Computed values

DFT-r2SCAN gives CoPt2Ge4 [C2/m, No. 12] a calculated band gap of 0.00 eV.

PET-MAD-S 1.6 (machine-learned potential) predicts that Te substituting for P in In4N2PAs [P3m1] (1 in 4) has a substitution energy of 0.54 eV.

DFT-r2SCAN predicts that Y4Ru6SiGe9 [P1, No. 1] (middle one of the dopant pairs) has a shortest distance between the two Si atoms of 3.674 Å.

r²SCAN+rVV10 predicts that Cr substituting for S in GaS [R-3m] (7.14% Cr) has a net spin moment of the cell of 4 μB and a largest spin moment on one atom of 3.927 μB.

DFT-PBEsol gives a film, in (101) orientation, of Fe8N (thickness ≈ 8 Å) a calculated band gap of 0.00 eV.

DFT-r2SCAN gives the neutral Br self-interstitial in Li5NBr2 [Immm, No. 71] (relative to the pure elements, supercell of 40 atoms) a formation energy of 0.20 eV.

DFT-r2SCAN predicts that a neutral vacancy on the Te sublattice (7-fold site) in SrTe2 [Pnma, No. 62] (24-atom supercell) has a mean outward shift of the defect site's first shell of neighbours of -0.024 Å and a largest shift of a host atom of 1.142 Å.

r²SCAN+rVV10 gives Hf2N2O [P21/m] a calculated smallest direct gap of 2.144 eV.

DFT-HSE06 predicts that a Cd-for-Mg substitution in Ca2MgCu2 [P-3m1, No. 164] (1 of 6 replaced) has a substitution energy of -0.09 eV.

DFT-PBEsol predicts that a film, in (101) orientation, of TaAu (thickness ≈ 8 Å, indexed as {221} in the underlying cubic cell, Pd substituted for the outermost Au) has a density of states within about 0.2 eV of the Fermi level of 0.489 states/eV per atom.

DFT-r2SCAN gives a (101) film of PtAl4Ge (about 14 Å thick (on the ordered crystal's own axes), with Tl for the outermost Al) a calculated band gap of 0.00 eV.

optB88-vdW gives a (110)-oriented surface of BaWN3 [C2/m, No. 12] (film 14.9 angstroms in thickness) an electron affinity of 1.47 eV.

DFT-HSE06 gives neutral Ag on the In site (next to 3 Ag and 6 In) in Au3Ag3In2 [P3m1, No. 156] (relative to the pure elements, supercell of 32 atoms) (remark: doubtful: it includes the strain energy of another functional's geometry) a formation energy of -0.57 eV.

MACE-MPA-0 (machine-learned potential) gives LaB2C6 [P6/mmm, No. 191] a volume of 12.1 Å³/atom.

DFT-HSE06 predicts that Al5In2GaSb4As4 [P1, No. 1] has a volume of 28.0 Å³/atom.

DFT-r2SCAN gives a neutral vacancy on the Fe sublattice in FeAlF6 [P-31c, No. 163] (relative to the pure elements, supercell of 48 atoms) a formation energy of 13.54 eV.

HISS predicts that a (100)-oriented surface of AgIn4 [I4/m, No. 87] (film 6.9 angstroms in thickness) (remark: doubtful: it includes the strain energy of another functional's geometry) has a surface energy of 0.39 J/m2.

DFT-PBEsol gives a neutral vacancy on the Tl sublattice in CaTl2O4 [Cmcm, No. 63] (42-atom supercell) a calculated gap between filled and empty levels of 0.000 eV.

DFT-PBEsol predicts that CsK3NiO4 [Cm] has a volume of 18.9 Å³/atom.

DFT (LDA) predicts that a neutral vacancy on the S sublattice (site 2 of 4) in Mg3Pb4S7 [R-3m, No. 166] (42-atom supercell) has a calculated widest gap near the Fermi level of 0.283 eV and a calculated gap between filled and empty levels of 0.283 eV.

MACE-MPA-0 (machine-learned potential) gives Ti4TaNb3Ru8 [R-3m, No. 166] a formation energy of -0.50 eV/atom.

r²SCAN-L predicts that an As-for-N substitution (site 3 of 4) in Ga2Al3N4P [R3m, No. 160] (1 of 12 replaced) (remark: doubtful: it includes the strain energy of another functional's geometry) has a substitution energy of 2.35 eV.

r²SCAN+D3(BJ) gives MgSe [Pmmn, No. 59] a calculated widest gap near the Fermi level of 3.247 eV and a calculated gap between filled and empty levels of 3.247 eV. In the lab, MgSe (zinc blende, F-43m) shows a band gap of 4.05 eV (300 K).

DFT (LDA) gives neutral Pd on the Al site in Pd5Al2 [P-1, No. 2] (28-atom supercell) a density of states within about 0.4 eV of the Fermi level of 0.464 states/eV per atom.

DSH gives N substituting for O (site 8 of 9) in Al2O3 [Pm] (1 in 18) (remark: doubtful) a calculated widest gap near the Fermi level of 6.181 eV. When undoped Al2O3 (corundum, R-3c) is measured, the band gap is 9.1 eV (300 K, normal-incidence specular reflectance).

DFT-r2SCAN predicts that a (110) film of Ti4FeNi (about 8 Å thick, with Co for the outermost Fe) has a density of states within about 0.2 eV of the Fermi level of 1.083 states/eV per atom.

DFT-PBEsol gives a neutral Si vacancy (site 2 of 2) in Hf3Si3N8 [C2] (28-atom cell, from the pure elements) (remark: doubtful: the cell isn't fully relaxed) a formation energy of 8.15 eV.

DD-r²SCANH predicts that a Zn-for-Tl substitution in ScTlIn2Cl6 [R3, No. 146] (1 of 4 replaced) (remark: doubtful) has a calculated widest gap near the Fermi level of 2.162 eV.

DFT-HSE06 predicts that CoCu [P3m1, No. 156] has a density of states within about 0.4 eV of the Fermi level of 0.348 states/eV per atom, a spin polarisation near the Fermi level of -36.26 % and a largest spin moment on one atom of 2.173 μB.

DFT-HSE06 predicts that neutral P on the Al site (next to 3 As and 1 P) in GaAl3P2As2 [R3m, No. 160] (relative to the pure elements, supercell of 32 atoms) (remark: doubtful: it includes the strain energy of another functional's geometry) has a formation energy of 3.34 eV.

PBEsol+DMFT gives Ni3Co4Al [P4/mmm, No. 123] a largest lasting moment of a d shell in the paramagnet of 0.810 μB, a largest instantaneous moment of a d shell of 1.591 μB and a mass enhancement of the quasiparticles of 2.216.

DFT-PBEsol predicts that CeCoGeH [P4/nmm] has a calculated band gap of 0.00 eV.